Computed values

In5P3S3 in Pmm2 was studied in r²SCAN+rVV10, where its bulk modulus B equals 43 GPa.
MnPt7 in Fm-3m was studied in r²SCAN, where its bulk modulus B equals 249 GPa.